orthorhombic FeSeS (space group Pmn2_1)
functional: GGA-PBE
energy of mixing from FeS2 and FeSe2 in the Pnnm structure: 19.67 meV/atom